BaPdF5 (C2/c) / HSE06 / computed bandgap energy 2.94 eV
BaCa2MgCl8 (P2/m, No. 10) / HSE06 / computed bandgap energy 6.32 eV
AuSnSbTe3 (P2_1/m, No. 11) / r2SCAN+rVV10 / computed bandgap energy 0.37 eV
CsCd2NpBr8 (P-3, No. 147) / HSE06 / computed bandgap energy 3.37 eV
Y5NbN6 (C2/m, No. 12) / HSE06 / computed bandgap energy 0.00 eV
Fr3Rb(TeO3)2 (P-3m1) / HSE06 / computed bandgap energy 4.56 eV
Ca6Ag5In (Cmmm, No. 65) / r2SCAN / computed bandgap energy 0.00 eV
CsNiScS3 (P21/m) / HSE06 / computed bandgap energy 0.66 eV
Mg3MoO6 (R-3, No. 148) / HSE06 / computed bandgap energy 3.82 eV
Ba2EuTe3 (P-3m1) / HSE06 / computed bandgap energy 1.51 eV
BiTiWO6 (C2, No. 5) / HSE06 / computed bandgap energy 0.86 eV
CsRbTiBr6 (P312, No. 149) / HSE06 / computed bandgap energy 2.89 eV